Simulation summary

With MEAM (force field), we obtain for Mn3Co5 (space group Pmm2) ((001) in-plane biaxial strain of +4.5%) an E_strain of 34.54 meV per atom and a mean biaxial stress (tension positive) of 10.26 GPa. Calculations on TiMnFe4 (space group F-43m) (+3.38% shear strain between [001] and [110]) with PBEsol yield a magnetic moment of 1.60 μB per atom. Calculations on A15 Nb3Rh with PBEsol yield a Poisson's ratio (Hill) of 0.316, a longitudinal sound velocity vl (polycrystalline) of 6.002 km/s, a polycrystalline shear wave velocity of 3.113 km/s and a θD from elastic constants of 406.5 K. Calculations on Y3TaO7 (space group Cmcm) with HSE06 yield a calculated direct gap Eg,dir of 5.183 eV.